Crystal & Symmetry & System & Functional & Work function Φ [eV] \\
\hline
Ta5PtZn2 & P-4m2 & (112) slab & DFT (r2SCAN) & 4.14 \\